Task: estimate the r2SCAN result for Ti5RuRh4 in P4/mmm.
Answer: DOS at E_F 0.98 per eV per atom

Q: What does r2SCAN give for platinum monoboride (PtB) in P1̄?
A: The elastic stiffness constant C45 is 61.8 GPa, the elastic stiffness constant C46 is -0.8 GPa and the elastic stiffness constant C56 is -22.5 GPa.

Task: estimate the r²SCAN+rVV10 result for C6H15ClN2O in P21.
Answer: average net Bader charge per C atom 0.32 e, average net Bader charge per H atom 0.17 e, average net Bader charge per O atom -1.26 e, average net Bader charge per N atom -1.24 e and average net Bader charge per Cl atom -0.77 e

Task: estimate the r2SCAN result for CoLiSe₂ in P3̄m1.
Answer: electron effective mass for density of states calculations 3.3 m_e, 300 K effective density of conduction-band states N_C 1.5e+20 cm⁻³, E_CB2 − E_CB1 0.00 eV, hole effective mass m_h* 0.73 m_e, effective hole mass for density of states calculations 3.2 m_e and effective density of states in the valence band at 300 K 1.5e+20 cm⁻³